Computed values

ErGa<sub>2</sub>Al<sub>2</sub> (I4/mmm, #139) by DFT (r2SCAN) → D<sub>calc</sub> 6.48 g/cm^3, E<sub>hull</sub> (compound itself excluded from the hull) 35 meV/atom, Fermi-level density of states 0.41 per eV per atom
SrNiGa<sub>2</sub> (Cmcm, #63) by DFT (r2SCAN) → D<sub>calc</sub> 5.91 g/cm^3, cohesive energy per atom 3.52 eV per atom, Fermi-level density of states 0.48 per eV per atom
Pt<sub>3</sub>Ge-covered Ir(111) subjected to −2% strain at T = 150 °C by VASP (RPBE) → centre of gravity of the d band -2.52 eV, lowest second-layer exchange energy 0.68 eV, energy of adsorption of CO on the surface -1.00 eV, atop M–CO stretch frequency 479 cm⁻¹
SiO2: α-quartz with 1 C, 2 O and 1 H added, and 1 Si removed, in charge state +1, structure 8617d0 by DFT (r2SCAN) → energy relative to the initial configuration -1.58 eV
NpO3F (Immm) by hybrid DFT (HSE06) → calculated minimum direct band gap 2.89 eV
Cu deposited at 380 K and 0.5 ML/s on Pd(100) under −2% strain by VASP (PBE) → step-descent barrier 0.490 eV, log10 island density (cm^-2) 12.82, fraction of the seed layer still exposed at 1 ML 1.45 %, fraction exchanged into the seed 0.0 %
HF with added CF₃CO₂H (10000 Pa, 240 °C) by B3LYP-D3(BJ) saddle energies with OrbMol vibrations in Eyring rates (remark: the pressure is the additive's, beside 1,000 Pa of HF) → relative contribution of the additive-assisted pathway to the total nitride etch rate 0.98, common logarithm of the nitride etching rate in nanometres per minute -1.20, log₁₀ S (selectivity for nitride) 4.70
TbMgNi(010) surface (Cmcm, #63) by learned potential, on a structure that it relaxed and DFT didn't → hydrogen adsorption energy predicted by a machine-learning interatomic potential on a structure optimised by the potential rather than by DFT -0.76 eV, CH<sub>3</sub> adsorption energy from a machine learning potential (structure relaxed with that potential, not DFT) 0.27 eV, adsorption energy difference (H minus CH<sub>3</sub>) from a machine-learning interatomic potential at its own optimized geometry without DFT reoptimization -1.04 eV
SnGeO2 (C2) by vdW-DF3-opt2 → volume 18.2 A^3/atom
BaAuGa(101) surface (Pnma, #62) by DFT (r2SCAN) → work function φ 1.97 eV
4H-Ge (P6<sub>3</sub>/mmc, #194) by r2SCAN+rVV10 → calculated E<sub>g</sub> 0.28 eV
EuPtSi (P2<sub>1</sub>3, #198) by DFT (r2SCAN) → D<sub>calc</sub> 9.42 g/cm^3, E<sub>hull</sub> (compound itself excluded from the hull) -127 meV/atom, cohesive energy per atom 5.32 eV per atom, Fermi-level density of states 0.50 per eV per atom
AcN(0001) surface (P6<sub>3</sub>mc, #186) by r2SCAN+rVV10 (remark: may be polar) → surface energy 0.92 J/m2
10 um, 2E16/cm3 doped 3C-C drift region by DFT-PBEsol → energy above the parent binary compounds 0.0 meV/atom
Pt/Co3/Ag1 at −0.8% strain by spin-polarised PBEsol → Φ 4.61 eV
MgBrCl (P-3m1, #164) by r2SCAN+rVV10 (remark: without LO-TO splitting) → highest-frequency Γ mode without LO–TO splitting 369 cm⁻¹
ThTeF<sub>2</sub> (P2<sub>1</sub>/m, #11) by hybrid DFT (HSE06) → calculated minimum direct band gap 2.44 eV
Pd4Se (P-421c) by DFT (r2SCAN) → enthalpy of formation -0.17 eV per atom
Li<sub>2</sub>ZnCl<sub>4</sub> (I4/mmm, #139) by TASK → calculated TASK lowest direct band gap minus fundamental band gap 0.51 eV
TlYO<sub>2</sub>Br<sub>2</sub>(001) surface (P2<sub>1</sub>/m, #11) by r2SCAN+rVV10 → E<sub>vac</sub> − E<sub>VBM</sub> (semilocal DFT) 7.65 eV, semilocal EA 5.84 eV
LaTeCl (Pnma, #62) by r2SCAN+rVV10 → volume 28.2 A^3/atom
GaP doped to 10^17 cm⁻³ with beryllium and grown at 900 °C with the anion chemical potential a fraction 0.5 of the way from the anion-poor to the anion-rich limit by our DFT code (r2SCAN) (remark: in holes, at the solubility limit) → log₁₀(doping limit/cm⁻³) 20.13
Cs<sub>2</sub>Ag<sub>2</sub>IBr<sub>3</sub> (P-4m2, #115) by r2SCAN+rVV10 → volume 35.3 A^3/atom
Th<sub>2</sub>Ru<sub>2</sub>Al(010) surface (C2/c, #15) by RPBE → E<sub>ad</sub> of N using RPBE -1.62 eV
DyIrSn(11-21) surface (P-62m, #189) by PET-MAD → E<sub>ads</sub>(CH<sub>4</sub>, molecular) (MLIP energies and geometries) -0.36 eV, MLIP energy of adjacent coadsorbed CH<sub>4</sub> fragments (MLIP-relaxed structures) -0.35 eV
Ra<sub>2</sub>BaZrO<sub>5</sub> (Ima2, #46) by DFT (r2SCAN) → volume 19.8 A^3/atom
PbSnF8 (I-4) by r2SCAN+rVV10 → volume 12.1 A^3/atom
Sc2S3-type Lu<sub>2</sub>Se<sub>3</sub> by r2SCAN+rVV10 → calculated E<sub>g</sub> 1.51 eV
Li<sub>4</sub>Re<sub>4</sub>O<sub>7</sub>SF<sub>16</sub> (Pm, #6) by r2SCAN+rVV10 → enthalpy of formation -2.39 eV per atom
Na<sub>2</sub>Cu<sub>4</sub>S<sub>3</sub> (C2/m, #12) by DFT (r2SCAN) → net spin moment 0.00 μB per atom
PrCoGe (P4/nmm, #129) by DFT (r2SCAN) → D<sub>calc</sub> 7.41 g/cm^3, Fermi-level density of states 0.47 per eV per atom
CsLiH<sub>2</sub> (P4/mmm, #123) by hybrid DFT (HSE06) → calculated minimum direct band gap 1.48 eV